Calculated properties

1. SrZrSi₂O₇ (P2₁/c): r2SCAN ΔHf -3.3 eV/atom